r2SCAN predicts that the (1 1 0) surface of antifluorite Li2S in Fm-3m, cubic (6.1 Å film) has an electron affinity of 1.88 eV. PW91 gives an isolated sheet of ordered W0.5Mo0.5Te2 an electron affinity of 3.61 eV. PBE+D3(BJ) predicts that an isolated sheet of 4H-SnSe2 (2 layers) has an electron affinity of 5.28 eV. Experimentally, SnSe2 (P-3m1) has an electron affinity of 5.18 eV (n-type). LDA predicts that an isolated sheet of monoclinic SnSSe in C2/m, monoclinic (1 layer) has an electron affinity of 5.49 eV. PBE0@PBE predicts that the (0001) surface of α-quartz SiO2 in P3_221, trigonal (10.9 Å film) has an electron affinity of 3.59 eV. As measured, SiO2 (phase not stated) has an electron affinity of 0.9 eV. HSE06@PBE gives the (1 1 0) surface of tetragonal GaAgS2 (4.0 Å film) an electron affinity of 3.43 eV. RPBE predicts that the (11-20) surface of Ge2SiC in P3m1 (7.2 Å film) has an electron affinity of 4.40 eV. LDA predicts that the (0 1 0) surface of monoclinic ordered Ge0.5Si0.5P in Cm, monoclinic (3.5 Å film) has an electron affinity of 4.57 eV. HSE06 gives the (1 1 0) surface of chalcopyrite-type ZnGeP2 (5.8 Å film) an electron affinity of 4.95 eV. Experiment gives ZnGeP2 (I-42d) an electron affinity of 3.5 eV. r2SCAN predicts that the (11-20) surface of hexagonal Mg2PCl in P-6m2, hexagonal (13.4 Å film) has an electron affinity of 3.10 eV. PBE predicts that the (001) surface of HfNF in P-1 (15.9 Å film) has an electron affinity of 3.42 eV. PBEsol+D3 gives the (10-10) surface of 4H-ZnS (13.3 Å film) an electron affinity of 3.87 eV. In experiments on ZnS (zincblende, F-43m), the electron affinity is 3.9 eV.